DFT results

With PET-MAD-S 1.6 (machine-learned potential), we obtain for Bi2AgPd9 (P4/mmm) a c44 of 54.41 GPa, a polycrystalline Poisson's ratio ν (Hill average) of 0.356, an aggregate compressional wave velocity VP of 3.973 km/s, a vt (polycrystal) of 1.876 km/s and a θD from the mean sound velocity of 245.9 K.
Calculations on MgCu2GeTe4 (I-4) with MACE-MPA-0+D3(BJ) (machine-learned potential) yield a c44 of 18.31 GPa, a polycrystalline Poisson's ratio ν (Hill average) of 0.378, an aggregate compressional wave velocity VP of 3.447 km/s, a vt (polycrystal) of 1.526 km/s and a θD from the mean sound velocity of 168.8 K.
With optB88-vdW, we obtain for ZnNiAs (F-43m) a c44 of 36.88 GPa, a polycrystalline Poisson's ratio ν (Hill average) of 0.357, an aggregate compressional wave velocity VP of 4.659 km/s, a vt (polycrystal) of 2.197 km/s and a θD from the mean sound velocity of 294.9 K.
With rVV10, we obtain for SnSbAs2 (R3m) a c44 of -8.86 GPa.
With PET-MAD-S 1.6 (machine-learned potential), we obtain for AgPtSr2 (R3m) a c44 of 12.14 GPa, a polycrystalline Poisson's ratio ν (Hill average) of 0.330, an aggregate compressional wave velocity VP of 3.081 km/s, a vt (polycrystal) of 1.552 km/s and a θD from the mean sound velocity of 158.2 K.
Calculations on GaLa2Te (R-3m) with SevenNet-l3i5 (machine-learned potential) (remark: doubtful: it relaxed to a cell whose proportions differ from the given one's by over 8%) yield a c44 of 39.10 GPa, a polycrystalline Poisson's ratio ν (Hill average) of 0.308, an aggregate compressional wave velocity VP of 3.475 km/s, a vt (polycrystal) of 1.829 km/s and a θD from the mean sound velocity of 188.9 K.
Calculations on Ga2AgNaSe4 (I-42m) with MACE-MPA-0 (machine-learned potential) yield a c44 of 10.74 GPa, a polycrystalline Poisson's ratio ν (Hill average) of 0.361, an aggregate compressional wave velocity VP of 3.484 km/s, a vt (polycrystal) of 1.626 km/s and a θD from the mean sound velocity of 182.6 K.
With PET-OMAD-S (machine-learned potential), we obtain for AlLiSiS4 (I-4) a c44 of 23.52 GPa, a polycrystalline Poisson's ratio ν (Hill average) of 0.289, an aggregate compressional wave velocity VP of 4.899 km/s, a vt (polycrystal) of 2.670 km/s and a θD from the mean sound velocity of 321.8 K.
Calculations on Pd3CoGe2Si2 (P4mm) with PET-OMat-S (machine-learned potential) yield a c44 of 73.42 GPa and a polycrystalline Poisson's ratio ν (Hill average) of 0.357.
Calculations on RuCo8 (I4/mmm) with DFT (PBEsol) yield a c44 of 166.6 GPa, a largest local magnetic moment (spin contribution) of 1.601 μ_B, a polycrystalline Poisson's ratio ν (Hill average) of 0.273, an aggregate compressional wave velocity VP of 6.199 km/s, a vt (polycrystal) of 3.463 km/s and a θD from the mean sound velocity of 519.9 K.
Calculations on Hf6ScGaN (P3m1) with PET-OMat-S (machine-learned potential) yield a c44 of 50.34 GPa, a polycrystalline Poisson's ratio ν (Hill average) of 0.281, an aggregate compressional wave velocity VP of 4.026 km/s, a vt (polycrystal) of 2.221 km/s and a θD from the mean sound velocity of 273.8 K.
With SevenNet-l3i5 (machine-learned potential), we obtain for Pd9VTa2 (P4/mmm) a c44 of 71.42 GPa, a polycrystalline Poisson's ratio ν (Hill average) of 0.351, an aggregate compressional wave velocity VP of 4.593 km/s, a vt (polycrystal) of 2.201 km/s and a θD from the mean sound velocity of 296.5 K.
With MACE-MPA-0 (machine-learned potential), we obtain for NiCoCaSi2 (P42/mmc) a c44 of 62.59 GPa, a polycrystalline Poisson's ratio ν (Hill average) of 0.256, an aggregate compressional wave velocity VP of 6.114 km/s, a vt (polycrystal) of 3.503 km/s and a θD from the mean sound velocity of 467.3 K.
With HSE12s, we obtain for Sn2Ir (Fm-3m) a c44 of 35.28 GPa, a polycrystalline Poisson's ratio ν (Hill average) of 0.373, an aggregate compressional wave velocity VP of 4.071 km/s, a vt (polycrystal) of 1.833 km/s and a θD from the mean sound velocity of 222.6 K.
Calculations on AgCu2PTe4 (I-42m) with MACE-MPA-0 (machine-learned potential) yield a c44 of 16.46 GPa, a polycrystalline Poisson's ratio ν (Hill average) of 0.357, an aggregate compressional wave velocity VP of 3.362 km/s, a vt (polycrystal) of 1.587 km/s and a θD from the mean sound velocity of 175.7 K.
Calculations on Ga4MgCa (P6/mmm) with PET-OMAD-S (machine-learned potential) yield a c44 of 30.39 GPa, a polycrystalline Poisson's ratio ν (Hill average) of 0.272, an aggregate compressional wave velocity VP of 4.081 km/s, a vt (polycrystal) of 2.284 km/s and a θD from the mean sound velocity of 282.0 K.
Calculations on GaKSiS4 (I-4) with SevenNet-l3i5 (machine-learned potential) yield a c44 of 10.65 GPa, a polycrystalline Poisson's ratio ν (Hill average) of 0.278, an aggregate compressional wave velocity VP of 3.970 km/s, a vt (polycrystal) of 2.203 km/s and a θD from the mean sound velocity of 246.4 K.
Calculations on Cd4MgS3Te2 (R3m) with PET-OMat-S (machine-learned potential) yield a c44 of 11.85 GPa, a polycrystalline Poisson's ratio ν (Hill average) of 0.348, an aggregate compressional wave velocity VP of 3.679 km/s, a vt (polycrystal) of 1.776 km/s and a θD from the mean sound velocity of 192.2 K.
With PET-MAD-S 1.6 (machine-learned potential), we obtain for Ga4BAs4Sb (R3m) a c44 of 40.68 GPa, a polycrystalline Poisson's ratio ν (Hill average) of 0.239, an empirically estimated Vickers hardness of 6.520 GPa, an aggregate compressional wave velocity VP of 4.848 km/s, a vt (polycrystal) of 2.838 km/s and a θD from the mean sound velocity of 334.2 K.
Calculations on Sr3Bi2 (R-3) with DFT (PBEsol) yield a c44 of 16.73 GPa, a polycrystalline Poisson's ratio ν (Hill average) of 0.251, an aggregate compressional wave velocity VP of 2.981 km/s, a vt (polycrystal) of 1.718 km/s and a θD from the mean sound velocity of 167.6 K.
With r2SCAN meta-GGA, we obtain for ZnKRbTe (F-43m) a c44 of 11.05 GPa, a polycrystalline Poisson's ratio ν (Hill average) of 0.258, an aggregate compressional wave velocity VP of 2.742 km/s, a vt (polycrystal) of 1.566 km/s and a θD from the mean sound velocity of 154.9 K.
Calculations on RhMn4Ta5 (P4/mmm) with DFT (PBEsol) yield a c44 of 80.75 GPa, a polycrystalline Poisson's ratio ν (Hill average) of 0.338, an aggregate compressional wave velocity VP of 5.150 km/s, a vt (polycrystal) of 2.546 km/s and a θD from the mean sound velocity of 351.1 K.
Calculations on 1T-platinum disulfide with vdW-DF-cx yield a c44 of 49.42 GPa and a polycrystalline Poisson's ratio ν (Hill average) of 0.198.
Calculations on TlNa2PO4 (I-42m) with SevenNet-l3i5 (machine-learned potential) yield a c44 of 16.32 GPa, a polycrystalline Poisson's ratio ν (Hill average) of 0.344, an aggregate compressional wave velocity VP of 3.859 km/s, a vt (polycrystal) of 1.881 km/s and a θD from the mean sound velocity of 253.4 K.
Calculations on CdMg4Se2Te3 (R3m) with PET-OMat-S (machine-learned potential) yield a c44 of 10.73 GPa, a polycrystalline Poisson's ratio ν (Hill average) of 0.344, an aggregate compressional wave velocity VP of 3.741 km/s, a vt (polycrystal) of 1.822 km/s and a θD from the mean sound velocity of 192.1 K.
Calculations on IrCo3CuAl3 (P4mm) with MACE-MPA-0 (machine-learned potential) yield a c44 of 113.6 GPa and a polycrystalline Poisson's ratio ν (Hill average) of 0.334.
With PET-OMat-S (machine-learned potential), we obtain for PdZn2Al (P63/mmc) a c44 of 29.42 GPa, a polycrystalline Poisson's ratio ν (Hill average) of 0.317, an aggregate compressional wave velocity VP of 4.835 km/s, a vt (polycrystal) of 2.502 km/s and a θD from the mean sound velocity of 332.3 K.
With PET-OMAD-S (machine-learned potential), we obtain for Sc5RhPt4 (P4/mmm) a c44 of 58.98 GPa, a polycrystalline Poisson's ratio ν (Hill average) of 0.367, an aggregate compressional wave velocity VP of 4.214 km/s, a vt (polycrystal) of 1.931 km/s and a θD from the mean sound velocity of 251.6 K.
With PET-OMat-S (machine-learned potential), we obtain for CoHf6S2 (P-62m) a c44 of 84.56 GPa, a polycrystalline Poisson's ratio ν (Hill average) of 0.292, an aggregate compressional wave velocity VP of 4.172 km/s, a vt (polycrystal) of 2.263 km/s and a θD from the mean sound velocity of 287.7 K.
Calculations on In2Cr5Ti (P-4m2) with PET-OMat-S (machine-learned potential) yield a c44 of 40.10 GPa, a polycrystalline Poisson's ratio ν (Hill average) of 0.304, an aggregate compressional wave velocity VP of 4.711 km/s, a vt (polycrystal) of 2.501 km/s and a θD from the mean sound velocity of 339.8 K.
With MACE-MPA-0 (machine-learned potential), we obtain for Co3Ru2Si10 (R-3m) a c44 of 49.68 GPa, a polycrystalline Poisson's ratio ν (Hill average) of 0.411, an aggregate compressional wave velocity VP of 6.402 km/s, a vt (polycrystal) of 2.483 km/s and a θD from the mean sound velocity of 349.2 K.
With HSE06 hybrid DFT, we obtain for IrPt9Mg2 (P4/mmm) (remark: doubtful) a c44 of 119.7 GPa, a largest local magnetic moment (spin contribution) of 1.188 μ_B, a polycrystalline Poisson's ratio ν (Hill average) of 0.322, an aggregate compressional wave velocity VP of 4.264 km/s, a vt (polycrystal) of 2.186 km/s and a θD from the mean sound velocity of 295.2 K.